wurtzite aluminum nitride, (Y_Al–C_N) defect complex, charge 0, spin 1/2, about C3v symmetry, nucleus: Al with 4 N at 1.90 to 1.92 Å, 2.73 Å from the atom with the most spin / DD-PBE0 on HSE06 geometries (remark: the isotropic part lacks core polarization) / isotropic ²⁷Al hyperfine coupling a -4.75 MHz / axial ²⁷Al hyperfine coupling b (A∥ = a + 2b) 0.54 MHz
alpha-Al2O3 (R-3c), S on O's site, charge +1, spin 1/2, about C2 symmetry, nucleus: Al with 5 O at 1.77 to 2.06 Å and 1 S at 2.13 Å, 2.13 Å from the atom with the most spin, mean of 2 alike / r2SCAN on HSE06 geometries (remark: this charge is never the stable one; the isotropic part lacks core polarization) / isotropic ²⁷Al hyperfine coupling a -15.0 MHz / axial ²⁷Al hyperfine coupling b (A∥ = a + 2b) 0.04 MHz